DFT (LDA) predicts that a two-dimensional (2D) nanosheet of trigonal ScGe2SbSe5 (No. 156) (1 layer) has a calculated E_g^dir of 0.737 eV. DFT (LDA) gives a two-dimensional (2D) nanosheet of 4H-SnS2 (5 layers) a calculated E_g^dir of 1.312 eV. Experiment gives bulk SnS2 (CdI2 type (C6), P-3m1) a smallest direct gap of 2.88 eV (direct transition, optical absorption).